First-principles data

compound & space group & case & functional & unit cell dimension a [angstrom] & unit-cell parameter c [angstrom] & ⟨d⟩ from the doped site to its 8 NNs [angstrom] & relative variation of the volume per atom [%] \\
\hline
Bi₂EuO₄Br & P4/mmm & Y dopant on a Eu site, site fraction 1/4 & PBEsol & 3.886 & 9.133 & 2.368 & -0.503 \\